Simulation summary

Calculations on an O vacancy near the interface of HfO2/SiO2 on Si(110) (0.1 Å into the amorphous HfO2 from interface 2, the first interface of SiO2 with HfO2, at a site bonded to 2 Hf + 1 Si, Fermi level at the VBM of Si, against O2 molecules) with DFT (r2SCAN) (remark: one site in one model; not checked against measurements) yield a formation energy (charge +1) of 5.89 eV and a formation energy (charge 0) of 6.44 eV. Calculations on CH3CH2C adsorbed on Si-terminated HfSi(210) (axes b < c < a) with r2SCAN+rVV10//rev-vdW-DF2 (remark: the same calculation in rev-vdW-DF2 missed its lab check) yield a formation energy (against CH4(g) and H2(g)) of 2.41 eV. Calculations on CF3C(O)2CC(CF3)O adsorbed on the Rh (100) facet with RPBE//rev-vdW-DF2 (remark: the same calculation in rev-vdW-DF2 missed its lab check) yield a formation energy (against H2O(g), CH4(g), HF(g) and H2(g)) of 13.00 eV. Calculations on Cu(P(CH3)3)Cp adsorbed on Al/Cu-terminated η2-CuAl(001) (axes b < c < a) with r2SCAN+rVV10//rev-vdW-DF2 (remark: the same calculation in rev-vdW-DF2 missed its lab check) yield a formation energy (against Cu(P(CH3)3)Cp(g)) of -2.04 eV and a formation energy (against Cu(s), CH4(g), PH3(g) and H2(g)) of 6.54 eV. With DFT (r2SCAN), we obtain for interstitial hydrogen close to the interface between Al2O3 and Al0.25Ga0.75N(0001) (2.1 Å into the amorphous Al2O3 from interface 2, the N face, (000-1), of Al0.25Ga0.75N against Al2O3, bonded to 1 O at charge +1, bonded to 2 Al at charge -1, Fermi level at the VBM of Al0.25Ga0.75N, against H2 molecules) (remark: one site in one model; not checked against measurements) a formation energy (charge +1) of -1.16 eV and a formation energy (charge 0) of 2.42 eV. Calculations on F on O's site in amorphous InGaZnO4 (at an O site originally bonded to Ga at 1.83 Å, Zn at 1.93 Å, Zn at 1.96 Å, Fermi level at the conduction band minimum, against ½F2 and ½O2) with HISS (remark: a learned potential made the glass; not checked against measurements; one site in one model; includes a lasting rearrangement of the glass) yield a formation energy (charge +1) of -1.06 eV. Calculations on an O vacancy near the interface of orthorhombic HfO2(100) on amorphous Al2O3 (2.8 Å into the orthorhombic HfO2 from interface 2, at a site bonded to 4 Hf, Fermi level at the VBM of orthorhombic HfO2, against O2 molecules) with DFT (r2SCAN) (remark: one site in one model; a nearby site is lower; a lower state of another sort isn't counted; not checked against measurements) yield a formation energy (charge +2) of 0.49 eV. Calculations on interstitial K near the Si4O5N2/Si(001) interface (0.3 Å into the Si from interface 2, bonded to 1 H + 2 N + 6 O at charge +1, bonded to 1 H + 2 N + 2 O + 2 Si at charge -1, Fermi level at the VBM of Si, against bcc K) with DFT (r2SCAN) (remark: one site in one model; its depth differs with its charge; not checked against measurements) yield a formation energy (charge +1) of 0.06 eV. With hybrid DFT (HSE06), we obtain for substitutional lanthanum on the silicon site in the vicinity of the polar-face 4H-SiC/SiO2 interface (0.9 Å into the 4H-SiC from interface 2, the C face, (000-1), of 4H-SiC against SiO2, at a site bonded to 4 C, Fermi level at the VBM of 4H-SiC, against double hcp La and Si) (remark: one site in one model; includes a wider rearrangement of the stack; not converged with the cell's size; a hybrid's energy for a metal is a doubtful reference; not checked against measurements) a formation energy (charge -2) of 10.20 eV. With rev-vdW-DF2, we obtain for adsorbed CH3NCH on Al-terminated NiAl(100) (remark: this method missed its lab check) a formation energy (against CH4(g), NH3(g) and H2(g)) of 0.63 eV. Calculations on CO-precovered Ir(211) (9.1 CO per nm²) with adsorbed COOH (1.09 nm² cell) with optB88-vdW//rev-vdW-DF2 (remark: the same calculation in rev-vdW-DF2 missed its lab check on clean surfaces) yield a formation energy (against H2O(g), CH4(g) and H2(g)) of 1.32 eV and a change in adsorption energy from the clean surface (positive if weaker) of 0.77 eV. Calculations on SiHI2 adsorbed on the N(CH3)2-precovered Si-terminated TaSi2(10-12) surface (3.9 N(CH3)2/nm²) (1.53 nm² cell) with rev-vdW-DF2 (remark: this method missed its lab check on clean surfaces; the layer rearranges into a higher form than its reference, and a lower one may exist) yield a formation energy (against HI(g), SiH4(g) and H2(g)) of -1.49 eV. With r2SCAN+rVV10//rev-vdW-DF2, we obtain for SiH3SiH2SiH2 adsorbed on CsCl-type RuSi(110), Ru/Si termination, Cl precoverage 7.2 nm⁻² (0.97 nm² cell) (remark: the same calculation in rev-vdW-DF2 missed its lab check on clean surfaces; the surface itself rearranges; the layer rearranges into a higher form than its reference, and a lower one may exist) a formation energy (against SiH4(g) and H2(g)) of -0.97 eV. Calculations on SiH2Cl on the Si-precovered (14.5 atoms nm⁻²), Si-terminated tetragonal WSi2(112) surface (1.24 nm² cell) with rev-vdW-DF2 (remark: this method missed its lab check on clean surfaces; the surface itself rearranges; the search may have missed a lower arrangement of the layer) yield a formation energy (against SiH4(g), HCl(g) and H2(g)) of -1.88 eV and a change in adsorption energy from the clean surface (positive if weaker) of -0.18 eV. Calculations on Ru(CO) on Al/Ru-terminated RuAl(110) with RPBE//rev-vdW-DF2 (remark: the same calculation in rev-vdW-DF2 missed its lab check; some starts fell apart, so it may be short-lived) yield a formation energy (against Ru(s), CH4(g), H2O(g) and H2(g)) of 2.82 eV. With optB88-vdW//rev-vdW-DF2, we obtain for HfCp2(NH)Cl2 adsorbed on Hf/N-terminated HfN(100) (remark: the same calculation in rev-vdW-DF2 missed its lab check) a formation energy (against Hf(s), CH4(g), HCl(g), NH3(g) and H2(g)) of 2.79 eV.